Simulation summary

## single bromine atom substituted into the molybdenum lattice 5.2 Å beneath the (111) face
r2SCAN+rVV10 on rescaled rev-vdW-DF2 geometries results
remark: the same calculation in rev-vdW-DF2 missed its lab check on pure metals
substitution energy ΔE_sub (Br source: HBr gas minus 0.5 H2, Mo sink: solid Mo): 4.29 eV